Calculated properties

vdW-DF-cx run on Ni-Au-Pd compound Ni₃Au₃Pd₂ [C222, #21] (remark: doubtful: it includes the strain energy of another functional's geometry) finished: energy of mixing from Ni3Pd and Au3Pd in the I4/mmm structure = 105.7 meV/atom